First-principles data

Calculations on a (110)-oriented Al1 Cr1 Mn1 Ti1 surface (space group F-43m, cubic) (6.3 Å thick film) with DFT (LDA) yield a D(E) averaged from about 0.2 eV below to about 0.2 eV above EF of 1.191 states/eV per atom, a degree of spin polarisation around EF of -17.65 % and a max. atomic spin moment ms of 3.011 Bohr magnetons.